rhombohedral CsYSe2 (R-3m, no. 166), (0001) surface by r2SCAN+rVV10 → surface energy 0.5 J/m2
monoclinic Lu2I2Cl (C2/m, no. 12), (40-3) surface by r2SCAN+rVV10 → surface energy 0.1 J/m2
Ta7WGe16 (P222), (011) surface by r2SCAN → surface energy 1.3 J/m2
orthorhombic Cu2SiO3 (P2_12_12_1, no. 19), (011) surface by r2SCAN (remark: may be polar) → surface energy 0.7 J/m2
monoclinic Ag2CdSnSe2S2 (C2, no. 5), (001) surface by r2SCAN+rVV10 → surface energy 0.6 J/m2
orthorhombic CaCu2ZrO4 (Pbcm, no. 57), (210) surface by r2SCAN → surface energy 0.9 J/m2
rhombohedral LiBaSnTaO6 (R3, no. 146), (01-15) surface by r2SCAN (remark: may be polar) → surface energy 1.3 J/m2
TaW3B4 (Pmm2), (112) surface by r2SCAN → surface energy 3.0 J/m2